[HSE03] Pb2SnNbO6 (R3m): theoretical band gap = 0.00 eV